When RuUSb₂ (P4/nmm) is calculated with DFT (LDA), the magnetic moment is 0.3 Bohr magnetons per atom. Experiment gives unstrained ZnCu2SiTe4 (tetragonal, I-42m) a band gap of 1.47 eV. When stannite-type ZnCu₂SiTe₄ ((110) biaxial strain, ε = -3%) is calculated with GW (G0W0 from r²SCAN), the computed band gap is 0.6 eV.